Calculated properties

[harmonic transition-state theory on r²SCAN+rVV10//rev-vdW-DF2] reaction Rh(Cp)* + O* → Rh* + cyclo[CH(O)CHCHCHCH]* on Rh(211) (remark: the same calculation in rev-vdW-DF2 missed its lab check on barriers; the saddle is only one stage's, and another may be higher; a much lower path may exist; DFT didn't follow the whole path; the slab's lower magnetic state isn't used): log10 of the forward rate constant in s⁻¹ (200 °C, per site at unit coverages) = -12.0, log10 of the forward rate constant in s⁻¹ (300 °C, per site at unit coverages) = -7.6, log10 of the forward rate constant in s⁻¹ (400 °C, per site at unit coverages) = -4.5, log10 of the backward rate constant in s⁻¹ (300 °C, per site at unit coverages) = 2.6
[LAK on r²SCAN geometries] amorphous In-Ga-Zn oxide (In:Ga:Zn = 2:1:3), In atom (bonded to 6 O; 3.55 Å from the defect) at an O vacancy (charge 0; the missing O was bonded to 1 In and 2 Zn; nearest metals In at 1.2 Å, Zn at 2.3 Å, Zn at 2.4 Å, In at 3.0 Å and Zn at 3.1 Å) (remark: such values missed their lab check, which had only other elements; a learned potential made the glass; includes a lasting rearrangement of the glass): quadrupole coupling C_Q of ¹¹⁵In = -129 MHz
[r²SCAN+rVV10] (0001)-oriented β-Si3N4 covered by NH2 and NH species at respective areal densities of 6.0 and 6.0 per nm², etch step (*N)2(*NH)SiBr + HF(g) + H2O(g) → (*N)2SiBrF···*NH2 + H2O(g) (HF adding across the Si-N back bond (to *NH), with H2O as the proton's relay), 1.50 nm² cell (remark: this method missed its lab check on barriers): activation barrier (from the adsorbed state) = 1.64 eV, transition-state energy (relative to the separated reactants) = 0.38 eV
[LAK on r²SCAN geometries] amorphous mixed oxide of indium, gallium and zinc in the atomic proportions 1:4:1, Ga atom (neighbours O at 1.85, 1.88, 1.89 and 1.96 Å; nearest metal Ga at 2.93 Å; 5.03 Å from the defect) at an O vacancy holding two H (charge +1; as H2; the missing O was bonded to 3 Ga; nearest metals Ga at 1.9 Å, Ga at 2.4 Å, Ga at 2.8 Å, Ga at 3.0 Å and Ga at 3.2 Å) (remark: not checked against measurements; a learned potential made the glass; the isotropic part lacks core polarization; this form is never the stable one in HSE06): isotropic ⁶⁹Ga hyperfine coupling = 52.8 MHz, principal ⁶⁹Ga hyperfine value (smallest in size) = 51.3 MHz, principal ⁶⁹Ga hyperfine value (middle in size) = 51.4 MHz, principal ⁶⁹Ga hyperfine value (largest in size) = 55.8 MHz
[PBE0-D3(BJ)/SMD//B3LYP-D4 with no outer waters] aqueous-phase reaction [Hg(NH3)3(H2O)2]²⁺ + NH3 → [Hg(NH3)4]²⁺ + 2 H2O (remark: the same calculation in ωB97M-V/SMD missed its lab check; the method's mean absolute error on like measurements is 8.8 log units): log10 of the binding constant at 25 °C = 5.2
[r²SCAN+rVV10//rev-vdW-DF2] PtSi in Pnma, #62, (102)-oriented surface, outer planes as cut: Pt/Pt/Si/Pt at depths of 0.0/0.6/1.2/1.3 Å, axes: 5.7 × 3.6 × 6.0 Å (remark: not checked against measurements): work function = 4.73 eV; vs measured: PtSi (Pnma): work function 5.4 eV (300 K)
[optB88-vdW//rev-vdW-DF2] reaction Al(CH3)3* → Al(CH3)2* + CH3* on Al/Ni-terminated NiAl(110) precovered with 1.2 iPr-amd per nm², 1.64 nm² cell, iPr-amd: N,N'-diisopropylacetamidinate (remark: the same calculation in rev-vdW-DF2 missed its lab check on clean surfaces' barriers; the saddle has no imaginary mode on a rigid slab): activation barrier from the adsorbed reactant = 0.31 eV, energy of the transition state relative to the gas-phase reactant = -0.30 eV
[ωB97X-D3(BJ)] gaseous W(CO)5(OH2), name: aquapentacarbonyltungsten: Hirshfeld charge on the W atom = 0.03 e, least positive Hirshfeld charge on one carbonyl ligand = -0.12 e, most positive Hirshfeld charge on one carbonyl ligand = -0.02 e, Hirshfeld charge on the aqua ligand = 0.23 e
[LAK + Boltzmann transport with a constant relaxation time] La2Pd2Pb in P4/mbm, #127, r2SCAN structure (remark: the same calculation in r2SCAN missed its lab check on Hall coefficients for a constant mean free path; the mean Hall coefficient's sign depends on the scattering that is assumed): ordinary weak-field Hall coefficient at 295 K (negative if electron-like) (field along a) = 2.84 ×10⁻¹⁰ m³/C, ordinary weak-field Hall coefficient at 295 K (negative if electron-like) (field along c) = 0.043 ×10⁻¹⁰ m³/C, ordinary weak-field Hall coefficient at 295 K (negative if electron-like) (averaged over directions) = 1.91 ×10⁻¹⁰ m³/C
[rev-vdW-DF2] NHN adsorbed on Ru(10-15) (remark: this method missed its lab check): formation energy (against NH3(g) and H2(g)) = 0.22 eV
[HSE06 ΔSCF on r²SCAN geometries] InGaZnO4 in P2/m, #10, defect pair of Hf at the In position and the Ga vacancy, Ga and Zn ordered in rows, charge -2, on the In site with 6 O at 2.15 to 2.21 Å, atom: O with 1 Ga at 1.80 Å and 2 Zn at 1.88 to 2.01 Å, 2.2 Å from the defect (remark: such values missed their lab check): core-level O 1s binding-energy shift (relative to the same site in the perfect crystal) = -1.91 eV, core-level O 1s binding-energy shift (relative to the mean over O's sites in the perfect crystal) = -1.64 eV
[B2GP-PLYP-D3(BJ)//ωB97X-D3(BJ)] gas-phase dissociative ionization e⁻ + Hf(NMe2)2(OEt) → Hf(NMe2)2 + OEt⁺ (rearranged) + 2 e⁻ (remark: not checked against measurements): thermochemical threshold energy at 0 K = 11.29 eV
[r2SCAN meta-GGA] zincite (ZnO), defect pair of an interstitial H atom and an interstitial H atom, charge 0, C3v symmetry, local vibrational mode: the 2nd highest of 3, mainly a rattling of the whole H2 molecule, 2-fold degenerate: share of the mode's kinetic energy (on one of the defect's two H) = 0.76, share of the mode's kinetic energy (on the other of the defect's two H) = 0.19
[ωB97M-V//ωB97X-D3(BJ)] gas-phase dissociation Zn(OH)(acac)⁺ → Zn(acac) + OH⁺, acac: acetylacetonato (remark: not checked against measurements): dissociation energy at 0 K = 8.61 eV
[HSE06 hybrid DFT] zircon-type ZrSiO4, Si vacancy, in its lowest form at each charge (remark: a doubtful state; not checked against measurements): transition level above valence band (-1/-4) = 2.97 eV, pressure coefficient of the transition level's height above the valence band (-1/-4) = 22 meV/GPa, pressure coefficient of the transition level's depth below the conduction band (-1/-4) = 6 meV/GPa
[r²SCAN with HSE06 band edges] zinc blende BN, Ni at the B position (remark: such peaks were too low in GaN; this method missed its lab check on levels): emission peak if radiative (hole capture at charge -1) = 2.68 eV